Simulation summary

According to HSE06 hybrid DFT, TlSbSe2 (space group P21/m) has a calculated VBM–CBM gap of 1.0 eV. Measurements on TlSbSe2 (monoclinic, P21) find a band gap of 0.82 eV (single crystal).
At the r2SCAN meta-GGA level, V2ThCdO8 (space group I-4m2) shows an average partial charge on cadmium by Bader partitioning of 1.47 e, an average partial charge on thorium by Bader partitioning of 2.88 e, an average partial charge on vanadium by Bader partitioning of 2.27 e and an average partial charge on oxygen by Bader partitioning of -1.11 e.
At the r2SCAN meta-GGA level, ZrN (space group P63/mmc) shows a CIELAB lightness of 63, an a* of 9, a colour coordinate b* of 4 and a C*ab of 10.
At the r2SCAN meta-GGA level, RhPt6Au (space group C2/m) shows a smallest platinum–platinum separation d_min of 2.75 Å, a shortest Rh–Pt bond length of 2.75 Å and a shortest Pt–Au bond length of 2.80 Å.